Computed values

PBEsol run on LiAgF₂ [P6₃/mmc, no. 194], (112̄0)-oriented surface, film thickness 7.3 Å finished: electron affinity = 4.46 eV
r2SCAN run on ordered Ga₀.₂Al₀.₈P [I4̄, no. 82], (100)-oriented surface, film thickness 17.4 Å finished: electron affinity = 4.64 eV
PBE+D3 run on Sb₂S₃ (antimony(III) sulfide) [R3̄m, no. 166], atomically thin sheet, 2-layer-thick film finished: electron affinity = 5.42 eV
PBE run on In5GaTe5Se, sheet finished: electron affinity = 4.22 eV
PBE+D3(BJ) run on wurtzite InN [P63mc], (11-20) surface, 7.1 Å film finished: electron affinity = 4.78 eV [experimental value: InN (P63mc): electron affinity 5.8 eV (approximate)]
HSE06 run on YSc₂AlN₄ [Cm, no. 8], (010)-oriented surface, film thickness 6.3 Å finished: electron affinity = 1.76 eV
PBEsol run on rock-salt magnesium sulphide, (110)-oriented surface, film thickness 9.2 Å finished: electron affinity = 3.53 eV
r2SCAN run on ordered Ba₀.₅Sr₀.₅O [R3̄m, no. 166], (112̄0)-oriented surface, film thickness 7.6 Å finished: electron affinity = 0.85 eV
LDA run on ordered GeSe₀.₅S₀.₅ [Pmc2₁, no. 26], atomically thin sheet, 3-layer-thick film (remark: doubtful) finished: electron affinity = 3.77 eV
PBE run on CaHF [F-43m], (110) surface, 9.7 Å film finished: electron affinity = 1.02 eV
PBEsol run on GeSiO4 [Pc], (010) surface, 14.1 Å film finished: electron affinity = 5.05 eV
PBE+D3 run on BaSeS [Cc, no. 9], (010)-oriented surface, film thickness 9.9 Å finished: electron affinity = 3.12 eV
revPBE run on 1T-hafnium disulphide, atomically thin sheet, layer number N = 1 finished: electron affinity = 4.99 eV
PBEsol run on orthorhombic ZnGeN2 [Pna21], (010) surface, 9.6 Å film finished: electron affinity = 4.40 eV
r2SCAN run on Nb₂S₅ [C2, no. 5], (100)-oriented surface, film thickness 11.7 Å finished: electron affinity = 5.68 eV
PBE+D3(BJ) run on Sb₂SeTe₂ [R3̄m, no. 166], atomically thin sheet, 2-layer-thick film finished: electron affinity = 4.66 eV